{"compound": "Re on Mo's site in free-standing monolayer MoS2 (2H) under 2% biaxial tension", "method": "HSE", "remark": "depends on the cell's size; a hybrid suits the metal reservoir poorly; a lower bound, as the guest's own compounds aren't counted; not checked against measurements", "formation energy E_f of the neutral defect in the Mo-rich limit, relative to hcp Re [eV]": 1.76, "formation energy E_f of the neutral defect in the S-rich limit, relative to hcp Re [eV]": -1.12}
{"compound": "O_Se + O_Se (top–bottom nearest neighbors) in WSe2 (2H, free-standing monolayer)", "method": "HSE", "remark": "not checked against measurements", "ΔHf(q = 0) vs O2 gas and solid Se [eV]": -2.97}